Simulation summary

crystal & symmetry & method & calculated QP gap Eg (G₀W₀, no e–h interaction) [eV] \\
\hline
ecandrewsite (ZnTiO3) & - & G0W0@r2SCAN, before the exciton & 5.04 \\
Sc4(SO4)5(S2O3) & P1 & G0W0@r2SCAN, before the exciton & 6.73 \\
triclinic CaBeSiO4 & P1 & G0W0@r2SCAN, before the exciton & 8.48 \\
Cs2NaGaH6 & Fm-3m & G0W0@r2SCAN, before the exciton & 3.14 \\
trigonal Ca2SeCl2 & P-3m1 & G0W0@r2SCAN, before the exciton & 5.72 \\
hexagonal LiSrP & P63/mmc & G0W0@r2SCAN, before the exciton & 2.54 \\
Cs2NaBr3 & Pmmm & G0W0@r2SCAN, before the exciton & 6.47 \\
TiGe2O6 & Pnnm & G0W0@r2SCAN, before the exciton & 3.52 \\
rhombohedral BaMg2Mo3O12 & R-3c & G0W0@r2SCAN, before the exciton & 7.08 \\
triclinic I6BrCl & P1 & G0W0@r2SCAN, before the exciton & 2.28 \\